We ran DFT (r2SCAN) on GdRh2Si [Cmcm, no. 63] and found that its G-modulus is 54.1 GPa and its Young's modulus (Y) is 145 GPa.
We ran r2SCAN+D4 on sulphur difluoride (SF2) [C2, no. 5] and found that its net magnetization is 0.00 Bohr magnetons per atom.
We ran DFT (r2SCAN) on RbOCN [P4mm] and found that its E_form is -1.06 eV per atom.
When Mg3Mn2Na5Se10 [C2/m, no. 12] is calculated with DFT (PBEsol) (remark: the magnetic order is undecided), the site magnetic moment (max.) is 2.90 μB, the saturation magnetisation μ_0M_s is 0.16 T, the absolute spin polarisation at the Fermi level is 1 % and the energy change from FM to the most stable non-FM ordering is 2 meV per magnetic atom.
We ran DFT (r2SCAN) on Gd2Bi [I4/mmm] and found that its site magnetic moment (max.) is 7.69 μB, its saturation magnetisation μ_0M_s is 2.04 T, its absolute spin polarisation at the Fermi level is 23 % and its energy change from FM to the most stable non-FM ordering is 68 meV per magnetic atom.
We ran DFT (r2SCAN) on BCaPt2 [P6_222, no. 180] and found that its net magnetization is 0.00 Bohr magnetons per atom.
When Be7Mn6 [R-3m, no. 166] (double counting: fixed, kelvin: 600) is calculated with PBEsol+DMFT at 600 K with a fixed double counting, paramagnetic, the paramagnetic DMFT band gap is 0.0 eV, the DFT+DMFT mass enhancement factor is 3.3, the DMFT Sommerfeld coefficient Cel/T per formula unit is 77.1 mJ/(mol K²), the long-time local moment from DMFT is 1.7 μB and the instantaneous on-site magnetic moment m_inst (DMFT) is 2.64 μB.
When Mg2NdSi2 [P4/mmm, no. 123] is calculated with r2SCAN+U, the divalent-to-trivalent valence transition energy is -1.53 eV per ion and the volumetric shrinkage −ΔV/V on valence change from 2+ to 3+ is 6.2 %.
We ran r2SCAN with independent particles and HSE06's gap, at long wavelengths on LiThFeH5 [Imm2] (gap: HSE06, wavelength: 589, thickness: 500) and found that its long-wavelength refractive index (IPA) is 3.02 and its independent-particle birefringence Δn in the long-wavelength limit is 0.411.
When Rb2FeAuF6 [C2/m] is calculated with r2SCAN+U, the V/N is 17.4 Å³/atom.
When potassium hexafluorobismuthate (KBiF6) [P4_2/mcm, no. 132] is calculated with DFT (PBE), the calculated minimum vertical gap between the valence and conduction bands is 2.96 eV.
When double perovskite La2O6PtZn (gap: HSE06, wavelength: 589, thickness: 500) is calculated with an independent-particle absorption spectrum (r2SCAN, shifted to HSE06's gap), the calculated blueshift of the optical absorption onset from the electronic band gap is 0.46 eV, the difference in optical absorption threshold between polarizations is 0.05 eV, the absorption coefficient at 589 nm is 0.00 per μm, the photovoltaic efficiency limit for an absorber thickness of 500 nm is 0.5 %, the index of refraction n for 589 nm light is 2.37 and the birefringence Δn at 589 nm is 0.028.
We ran r2SCAN linear response, mean field on Ba3Ir2O9 [R-3m, no. 166] (transition: Néel) and found that its molecular-field Néel point from a linear-response calculation is 357 K.
When Ba2H6Os [Fm-3m, no. 225] is calculated with hybrid DFT (HSE06), the calculated minimum vertical gap between the valence and conduction bands is 3.42 eV.
When SiTiY [P4/nmm, no. 129] is calculated with r2SCAN+D4, the E_form is -0.75 eV per atom.
We ran r2SCAN+U on manganic sulfate (Mn2(SO4)3) [P1, no. 1] (remark: the magnetic order is undecided) and found that its net magnetization is 0.47 Bohr magnetons per atom.
We ran DFT (r2SCAN) on F4IKO [Cm, no. 8] and found that its net magnetization is 0.00 Bohr magnetons per atom.
When Na2NiO4Ti [P2/c, no. 13] (element: Na) is calculated with DFT (r2SCAN), the energy above the convex hull with all sodium removed is 166 meV/atom.
We ran DFT (r2SCAN) on LiLuO2 [Pca2_1, no. 29] and found that its V/N is 11.2 Å³/atom.
We ran PBEsol+DMFT at 600 K, paramagnetic on CoSbOF5 [P2/c] (double counting: following, kelvin: 600) and found that its PM-phase electronic gap within DMFT is 2.5 eV, its maximum persistent local moment μ_loc (one Cartesian component, paramagnetic DMFT) is 2.9 μB and its largest unscreened (instantaneous) local moment along one axis within DMFT is 2.94 μB.
When C3GeV2W2 [P-6m2, no. 187] is calculated with DFT (r2SCAN) (remark: the magnetic order is undecided), the net magnetization is 0.00 Bohr magnetons per atom.
When cesium tetrachloromercurate (Cs2HgCl4) [I4/mmm, no. 139] is calculated with DD-r2SCANH with spin-orbit coupling, the calculated Eg is 3.95 eV.
We ran hybrid DFT (HSE06) on Ba3Sr3Ta2O11 [P1] and found that its calculated Eg is 4.58 eV.
We ran r2SCAN+rVV10 on BF10PbTa [P1, no. 1] and found that its V/N is 13.8 Å³/atom.